Simulation summary

1. BaSr2Ti3O9 (P-3m1): MACE-MPA-0 (machine-learned potential) softest optical mode frequency at q = 0 (negative if unstable) -161.5 cm-1
2. GaScY<sub>2</sub>N<sub>4</sub> (R-3m): PET-OMat-S (machine-learned potential) softest optical mode frequency at q = 0 (negative if unstable) 60.71 cm-1
3. Ge2Si (C2/m), at 4 GPa: LDA softest optical mode frequency at q = 0 (negative if unstable) 86.22 cm-1
4. Ba2ZrSnO6 (P4/mmm): MACE-MPA-0+D3(BJ) (machine-learned potential) softest optical mode frequency at q = 0 (negative if unstable) 75.34 cm-1
5. InBNP (Cm): PET-MAD-S 1.6 (machine-learned potential) softest optical mode frequency at q = 0 (negative if unstable) 49.36 cm-1
6. monoclinic InSe (C2/m), +1.5% biaxial strain in the (010) plane: PET-OMAD-S+D3(BJ) (machine-learned potential) softest optical mode frequency at q = 0 (negative if unstable) 41.52 cm-1
7. Ge<sub>3</sub>Si (R-3m), ε<sub>biax</sub> = +0.5% in the (0001) plane: GGA-PBE softest optical mode frequency at q = 0 (negative if unstable) 53.86 cm-1
8. SbB<sub>4</sub>As<sub>5</sub> (R3m): SevenNet-l3i5 (machine-learned potential) softest optical mode frequency at q = 0 (negative if unstable) 37.29 cm-1
9. Ga<sub>3</sub>InAs<sub>2</sub>Sb<sub>2</sub> (Cmm2), ε<sub>biax</sub> = +1% in the (001) plane: GGA-PBE softest optical mode frequency at q = 0 (negative if unstable) 50.75 cm-1
10. Y2GeTiO6 (R32): MACE-MPA-0+D3(BJ) (machine-learned potential) softest optical mode frequency at q = 0 (negative if unstable) -286.4 cm-1
11. ZnTe, uniaxial [110] strain of -4.5%: GGA-PBEsol softest optical mode frequency at q = 0 (negative if unstable) 184.8 cm-1
12. YGa2 (P6/mmm), +3% uniaxial strain along [0001], other dimensions held: LDA softest optical mode frequency at q = 0 (negative if unstable) -39.05 cm-1